First-principles data

formula	symmetry	system	method	remark	calculated smallest direct gap [eV]
sodium monoxide	Pnma	-	DFT (r2SCAN)	-	2.680
Al3PAs2	P3m1	at 4 gigapascals	LDA (VWN)	-	2.267
ScPb2BiO6	Fm-3m	in the ScPb2TaO6 lattice	HSEsol	doubtful: the step to a band edge, which was taken from another method's bands, may not hold here	3.923
SnGeSiN4	Cm	+0.5% equibiaxial strain in (001)	DFT (PBEsol)	-	1.079